Calculated properties

Within LDA (VWN), ordered Mg₀.₂₅Cd₀.₇₅O (Cmmm) (Imma atomic arrangement) (remark: doubtful: it includes the strain energy of another functional's geometry) is found to have an energy relative to the ordered Cmmm structure of -0.003 meV atom⁻¹.
SnCdPb₂Te₄ (Imma) (Imma chemical order, 62% hetero-pairs) was studied in BEEF-vdW (remark: doubtful: it includes the strain energy of another functional's geometry), where its energy relative to the ordered Cmmm structure equals -8.591 meV atom⁻¹.
Within DFT-LDA, ordered Cs₀.₅Rb₀.₅F₂ (I4₁/amd) (remark: doubtful: it includes the strain energy of another functional's geometry) is found to have an energy relative to the ordered Cmmm structure of -51.38 meV atom⁻¹.
Bi₂SnCaO₈ (Cmm2) was studied in mBEEF (remark: doubtful: it includes the strain energy of another functional's geometry), where its energy relative to the ordered Cmmm structure equals 7.295 meV atom⁻¹.
Within MACE-MPA-0 (machine-learned potential), Sc₄GeTe₃ (Cmmm) (P2/m atomic arrangement) is found to have an energy relative to the ordered Cmmm structure of 0.000 meV atom⁻¹.
CuCoCa₂O₄ (Immm) (Immm chemical order, 100% hetero-pairs) was studied in r²SCAN+rVV10 (remark: doubtful: it includes the strain energy of another functional's geometry), where its energy relative to the ordered Cmmm structure equals 41.71 meV atom⁻¹.
MgLi₂I₄ (Imma) was studied in DFT-LDA (remark: doubtful: it includes the strain energy of another functional's geometry), where its energy relative to the ordered Cmmm structure equals 49.96 meV atom⁻¹.
TaMo6Cr (Cm) was studied in HSE06 hybrid DFT (remark: doubtful: it includes the strain energy of another functional's geometry), where its energy relative to the ordered Cmmm structure equals -9.172 meV atom⁻¹.